Computed values

Fe$_{2}$O$_{7}$V$_{2}$ (space group C2/m)
functional: r²SCAN+U shifted to the HSE06 gap
refractive index n (λ → ∞): 2.39
ε$_{∞}$: 5.70
index of refraction n for 589 nm light: 2.44
Δn(λ → ∞): 0.153
birefringence (λ = 589 nm): 0.212
photon energy at which the direct absorption coefficient reaches 1 μm⁻¹: 1.49 eV

Sc4AsTe4 (space group C2/m)
functional: r²SCAN+rVV10
bandwidth of hyperbolic dispersion: 0.13 eV
interband ε$_{2}$ averaged over 800–2500 nm: 3.5

AcAlO$_{6}$Os (space group P312)
functional: r2SCAN
E$_{form}$: -2.49 eV per atom

Ir$_{2}$MgSn (space group Fm$\bar{3}$m)
functional: r2SCAN
Im ε$_{inter}$ at ħω = 0.5 eV: 31
Im ε$_{inter}$ at ħω = 0.75 eV: 33
Im ε$_{inter}$ at ħω = 1 eV: 29
Im ε$_{inter}$ at ħω = 1.25 eV: 24
Im ε$_{inter}$ at ħω = 1.5 eV: 20
Im ε$_{inter}$ at ħω = 2 eV: 16

BiGaO$_{3}$ (space group P2$_{1}$/c)
functional: r2SCAN
DOS effective mass m$_{d}$* of the conduction band: 1.6 m_e
effective conduction band density of states (300 K): 5.3e+19 cm^-3
spacing of the two lowest CBs: 0.55 eV
hole effective mass m$_{h}$*: 2.9 m_e
hole DOS effective mass: 6.2 m_e
valence band effective density of states N$_{v}$ at 300 K: 3.9e+20 cm^-3

P$_{4}$Se$_{3}$Y$_{8}$ (space group C2/m)
functional: r2SCAN
Im ε$_{inter}$ at ħω = 0.5 eV: 36
Im ε$_{inter}$ at ħω = 0.75 eV: 19
Im ε$_{inter}$ at ħω = 1 eV: 17
Im ε$_{inter}$ at ħω = 1.25 eV: 12
Im ε$_{inter}$ at ħω = 1.5 eV: 7.5
Im ε$_{inter}$ at ħω = 2 eV: 3.5

CrGaLa$_{3}$S$_{7}$ (space group P6$_{3}$)
functional: r2SCAN
electron eff. mass (ab plane): 30 m_e
electron effective mass along the c axis: 2.1 m_e

Cl$_{7}$MnRb$_{3}$ (space group P4/mbm)
functional: r²SCAN+U+rVV10
valence band effective density of states N$_{v}$ at 300 K: 1.6e+21 cm^-3
energy separation to the next valence band of the same spin: 0.00 eV
energy offset to the valence-band maximum of the other spin channel: 0.02 eV

TbIrGe2 (space group Immm)
functional: r2SCAN
mean Bader atomic volume of terbium: 16.7 Å³
mean Bader atomic volume of iridium: 22.7 Å³
mean Bader atomic volume of germanium: 18.3 Å³

YMgZn (space group P-62m)
functional: r2SCAN
d$_{NN}$(Mg–Zn): 2.77 angstrom
d$_{NN}$(Y–Zn): 3.07 angstrom

NiSmZn (space group P$\bar{6}$2m)
functional: r2SCAN
dip position in the reflection spectrum: 580 nm
minimum reflectance of the dip: 54 %

Mg$_{2}$PdZn (space group P4/mmm)
functional: r2SCAN
E$_{form}$: -0.43 eV per atom